baddeleyite-type hafnia, interstitial Mo atom, charge -1, spin 1/2, about C1 symmetry, nucleus: O with 4 Hf at 2.12 to 2.33 Å and 1 Mo at 2.36 Å, 2.36 Å from the atom with the most spin | r2SCAN on HSE06 geometries | quadrupole coupling eQVzz/h of ¹⁷O -1.46 MHz | net spin on the atom (in its Voronoi cell) 0.027 electrons